DFT results

HSE06 hybrid DFT run on ordered Si₀.₅Sn₀.₅ (C2, monoclinic) finished: calculated band gap = 0.69 eV
HSE06 hybrid DFT run on CsZnInP2 (C2/m), (010) surface, 8.3 Å film finished: calculated band gap = 1.32 eV
HSE06 hybrid DFT run on Mg₅Sc₄ (I4/mmm, tetragonal) finished: calculated band gap = 0.00 eV
MS2 run on RaI₄ (P1̄, triclinic) finished: calculated band gap = 1.95 eV
HSEsol run on Sr₃EuMg₄Bi₈ (Amm2, orthorhombic) finished: calculated band gap = 0.00 eV
DFT (PBEsol) run on MnCo₂Pb (Fm3̄m, cubic) finished: calculated band gap = 0.00 eV
HSE06 hybrid DFT run on (110)-oriented Ta₅Ru₃ surface (P4/mmm, tetragonal), 6.7 Å thick finished: calculated band gap = 0.00 eV
DFT (PBEsol) run on W4Ni3 (Cm) finished: calculated band gap = 0.00 eV
HSE06 hybrid DFT run on (0001)-oriented MnFe₂Ni₂ surface (R3̄m, rhombohedral), 12.0 Å thick finished: calculated band gap = 0.00 eV
HSE06 hybrid DFT run on (110)-oriented ordered Ba₀.₅Sr₀.₅Al surface (Cmcm, orthorhombic), 8.8 Å thick finished: calculated band gap = 0.00 eV
HSE03 run on La4AsPTe2 (Pmm2) finished: calculated band gap = 0.00 eV
DFT (PBEsol) run on Mn4GaAl, (100) film, about 8 Å thick ({110} on the underlying tetragonal axes), with Si for the outermost Al (remark: doubtful) finished: calculated band gap = 0.00 eV